DFT results

Calculations on dimethylbis(methylcyclopentadienyl)hafnium adsorbed on a full inhibitor layer of acetic acid (bound by AcOH + OH* → C2H3O2* + H2O; 3.4 per nm²) on amorphous SiO2 with 4.1 OH per nm² (1.45 nm² cell, gas at 10 Pa) with transition-state theory on rev-vdW-DF2//r²SCAN+rVV10 (remark: not checked against measurements; one patch of a glass that a learned potential made; the slab has a lower form; with estimated vibrations) yield a log10 of the equilibrium fractional coverage by the intact molecule, ignoring reactions (250 °C) of -7.7.